First-principles data

- rhombohedral ScIn₃Ga₂Al₂O₁₂ in #146: PW91 (remark: doubtful: it includes the strain energy of another functional's geometry) mixing energy relative to In₂GaAlO₆ and Sc₂GaAlO₆ in the R3 structure 2.488 meV atom⁻¹